First-principles data

Within r²SCAN+rVV10, tricarbonyl(1,3-cyclohexadiene)ruthenium adsorbed on a full inhibitor layer of acetylacetone (enol) (bound by Hacac → C5H7O2* + ½ H2; 2.5 per nm²), less one molecule per cell, on bare Ru(0001) slab (slab cell with a surface area of 1.57 nm²) is found to have a shortest distance from the molecule's C to the surface's Ru of 1.99 Å, a z-position of the precursor Ru relative to the top heavy atom of the undisturbed layer of -0.4 Å and an adsorbate net charge from Bader analysis of -1.65 e.